Calculated properties

With r2SCAN meta-GGA, we obtain for Zr2InAl [#123] a volume of 20.6 Å3/atom. With HISS, we obtain for Sn2Se [#194] a volume of 26.1 Å3/atom.